DFT results

Rh(CH3CH(CH2)CH3)(CO)2 on the mixed Al/Rh termination of RhAl(110) by rev-vdW-DF2 => shortest bond from adsorbate Rh to surface Al 2.39 Å, shortest bond from adsorbate Rh to surface Rh 2.80 Å, shortest bond from adsorbate C to surface Rh 2.10 Å, longest Rh-C bond length within the adsorbate 2.18 Å, longest C-C bond length within the adsorbate 1.53 Å, C-O bond length within the adsorbate 1.18 Å